a-Ga28Ge6Te21Se45
functional: r2SCAN+rVV10
remark: a learned potential made the glass
density: 4.910 g cm⁻³
Young's modulus (Y): 28.309 GPa
mean coordination: 2.993
mean bond length: 2.509 Å
formation energy: -0.388 eV per atom

a-Ge14As31Te55
functional: r2SCAN+rVV10
remark: a learned potential made the glass
density: 5.268 g cm⁻³
Young's modulus (Y): 19.579 GPa
mean coordination: 2.640
mean bond length: 2.631 Å
formation energy: 0.093 eV per atom

a-Si0.95Ta0.05O1.35N0.45
functional: r2SCAN
remark: a learned potential made the glass
formation energy: -2.349 eV per atom

amorphous Ta2O5, interstitial Cl
functional: HSE06
remark: this method missed its lab check; a learned potential made the glass; often inside a band
spread (1σ) across sites of the vertical defect level above Ev for charge 0 to +1: 0.26 eV